Simulation summary

[ωB97M-V/SMD//B3LYP-D4] aqueous cleavage of the Ga-O bond of [Ga(OH)3-OSi(OH)3]⁻ (a cluster model of a silicate of Ga) by HF with H3O⁺, 3 further explicit waters, etchant at 1 mol/L, its parts already together, a path on which the metal first binds the new group (remark: this method missed its lab check; includes the metal's uptake of water; the metal may hold too few waters; forms with a further bridge, which can be much lower, were left out): Gibbs free energy of the first transition state (Ga-F bond formation) relative to the separated reactants at 25 °C = -26.8 kJ mol⁻¹
[ωB97M-V/SMD//B3LYP-D4] water attack on the B-N bond of the boron nitride model cluster B(NH2)(OH)-NHB(NH2)2, facilitated by H3PO4, in aqueous solution, 3 further explicit waters, etchant at 1 mol/L, associative path (remark: this method missed its lab check; no saddle was found, so a constrained structure stands in for it): Gibbs free energy of the first transition state (B-O bond formation) relative to the separated reactants at 25 °C = 32.1 kJ mol⁻¹
[PBE0-D3(BJ)/SMD//B3LYP-D4] aqueous TaO(OH)2-OTaO(OH)2 + H2O2 reaction (Ta–O cleaved, etchant O–O bond preserved, Ta2O5 cluster model), 3 further explicit waters, etchant at 1 mol/L, a path on which the metal first binds the new group (remark: this method missed its lab check; includes the metal's uptake of water; the metal may hold too few waters; forms with a further bridge, which can be much lower, were left out): Gibbs free energy of the first transition state (Ta-O bond formation) relative to the separated reactants at 25 °C = -36.2 kJ mol⁻¹, relative Gibbs energy of intermediate 1 (bond intact, new group other than H2O on the metal center, 25 °C, separated reactants = 0) = -64.8 kJ mol⁻¹, Gibbs free energy change at 25 °C from the separated reactants to the second intermediate, with the bond intact and a new non-water ligand on the metal center = -66.9 kJ mol⁻¹, free energy of the third transition state (2 hydrogen transfers) relative to the isolated reactants at 25 °C = -38.0 kJ mol⁻¹, relative Gibbs energy of IM3 (bond unbroken, new non-aqua ligand on the metal center, separated reactants = 0, 25 °C) = -73.7 kJ mol⁻¹
[ωB97M-V/C-PCM//B3LYP-D4] the aqueous cleavage of the Si-H bond of SiH-H on an edge of a ten-atom cage cut from silicon and capped with H, as on a (100) face (a cluster model of silicon) by HF2⁻, 3 further explicit waters, etchant at 1 mol/L, associative path (remark: this method missed its lab check): free energy of activation from the separated reactants to the first transition state at 25 °C (Si–F bond formation with 2 hydrogen transfers) = 72.9 kJ mol⁻¹